Within vdW-DF, the (110) surface of Hf4CuZn (space group P4/mmm) (6.7 Å film) (remark: doubtful: it includes the strain energy of another functional's geometry) is found to have an E_surf of 2.00 J m⁻². ScInAl(112̄0) (space group #187) (13.9 Å film) was studied in WC (remark: doubtful: it includes the strain energy of another functional's geometry), where its E_surf equals 1.01 J m⁻². Mg₇Pd₂Ag(112̄0) (space group #156) (9.2 Å film) was studied in r2SCAN, where its E_surf equals 0.73 J m⁻². Within optB88-vdW, Mg₂Cd₃S₄Te(112̄0) (space group #160) (4.2 Å film) (remark: doubtful: it includes the strain energy of another functional's geometry) is found to have an E_surf of 0.50 J m⁻². Na₃Ba₃As₂Bi(101̄0) (space group #189) (21.2 Å film) was studied in PET-OMat-S (machine-learned potential), where its E_surf equals 0.42 J m⁻². Within LDA, the (10-10) surface of WPt5 (space group R32) (8.3 Å film) (remark: doubtful: it includes the strain energy of another functional's geometry) is found to have an E_surf of 2.90 J m⁻². RhIn₂(101̄0) (space group #189) (12.8 Å film) was studied in r2SCAN, where its E_surf equals 1.02 J m⁻². NaLiZnSe₂(0 0 1) (space group #12) (7.9 Å film) was studied in optB88-vdW (remark: doubtful: it includes the strain energy of another functional's geometry), where its E_surf equals 0.40 J m⁻². Within r2SCAN+SOC, ScTi₄Ir₅(1 1 0) (space group #123) (8.3 Å film) (remark: doubtful: it includes the strain energy of another functional's geometry) is found to have an E_surf of 2.23 J m⁻². Within MACE-MPA-0+D3(BJ) (machine-learned potential), the (010) surface of Al3PAs2 (space group Imm2) (6.0 Å film) is found to have an E_surf of 0.89 J m⁻². Within PET-MAD-S 1.6 (machine-learned potential), the (100) surface of In2AlN3 (space group I-4m2) (8.4 Å film) is found to have an E_surf of 1.72 J m⁻². Rh₈Cu(1 0 0) (space group #139) (8.0 Å film) was studied in PBEsol, where its E_surf equals 2.76 J m⁻². Within r2SCAN, KICl₂(112̄0) (space group #194) (7.5 Å film) is found to have an E_surf of 0.10 J m⁻². Ag₅In₄(0 0 1) (space group #2) (8.8 Å film) was studied in optPBE-vdW (remark: doubtful: it includes the strain energy of another functional's geometry), where its E_surf equals 0.67 J m⁻². HfTiCu(1 1 0) (space group #107) (10.7 Å film) was studied in r2SCAN, where its E_surf equals 2.11 J m⁻². Within PET-MAD-S 1.6 (machine-learned potential), the (100) surface of Al5P3As2 (space group C2) (8.8 Å film) is found to have an E_surf of 1.56 J m⁻². Cd₃Zn₂S₅(1 0 0) (space group #44) (7.9 Å film) was studied in r2SCAN+D3(BJ), where its E_surf equals 0.60 J m⁻². NiAu(1 1 0) (space group #129) (8.0 Å film) was studied in HSE06 (remark: doubtful: it includes the strain energy of another functional's geometry), where its E_surf equals 1.00 J m⁻². Within PBEsol+D3(BJ), NaCuC₂(1 1 0) (space group #123) (13.1 Å film) (remark: doubtful: it includes the strain energy of another functional's geometry) is found to have an E_surf of 0.36 J m⁻². Within vdW-DF2, Nb₄GeC₂Sb(112̄0) (space group #187) (8.2 Å film) (remark: doubtful: it includes the strain energy of another functional's geometry) is found to have an E_surf of 1.59 J m⁻². BeCd₄SSe₄(112̄0) (space group #160) (4.1 Å film) was studied in HSE06, where its E_surf equals 0.20 J m⁻². Within PET-MAD-S 1.6 (machine-learned potential), HfAuZn₄(112̄0) (space group #191) (4.3 Å film) is found to have an E_surf of 1.25 J m⁻². The (11-20) surface of MgZr3Rh4 (space group R-3m) (4.6 Å film) was studied in r2SCAN, where its E_surf equals 1.57 J m⁻². Au₃Cu₃Ga(101̄0) (space group #176) (12.5 Å film) was studied in rMS-RPBEl (remark: doubtful: it includes the strain energy of another functional's geometry), where its E_surf equals 0.99 J m⁻².